With M06, we obtain for anti-ReO3 copper nitride (+5.4% shear strain between [001] and [110]) a calculated energy gap of 1.73 eV. As measured, unstrained Cu3N (Pm-3m) has a band gap of 1.75 eV.
With optPBE-vdW, we obtain for Ag₂FeCuP₂O₈ (P-4) (-1.5% uniaxial strain along [001]) a calculated energy gap of 0.00 eV.
Calculations on Ti₄CoNiAl₅ (Pm) with DFT-r2SCAN yield a calculated energy gap of 0.00 eV.
Calculations on δ-Sb₂Te (+3% uniaxial strain along [11-20], other dimensions held) with DFT-r2SCAN yield a calculated energy gap of 0.00 eV.
Calculations on SrGeBr₆ (Fm-3m) with DD-RSH-CAM yield a calculated energy gap of 2.87 eV.
Calculations on V₂MnPd₉ (P4/mmm) with PBEsol+SOC yield a calculated energy gap of 0.00 eV.
With M06-HF, we obtain for Al₂PSb (Fdd2) (I-4 order) a calculated energy gap of 5.64 eV.
With DFT-r2SCAN, we obtain for La2Ni3ZnSb4 (P-4m2) (+1% uniaxial strain along [110]) a calculated energy gap of 0.00 eV.
With GLLB-SC, we obtain for a sheet of Ge2SeTe (+3% uniaxial strain along a shortest lattice vector, other dimensions held) a calculated energy gap of 1.25 eV.
Calculations on Pb2CdSnS4 (R3m) (on the lattice of Pb2CdSnSe4) with DFT-HSE06 yield a calculated energy gap of 1.53 eV.
With PBEsol+SOC, we obtain for UFe₄Si₄ (I4/m) (+2.4% biaxial strain in the (001) plane) (remark: not the ground state) a calculated energy gap of 0.00 eV.
With HSE06+D3(BJ), we obtain for tetrafluorobenzene (C₆H₂F₄) (P2₁/c) (at 2 GPa) a calculated energy gap of 4.83 eV.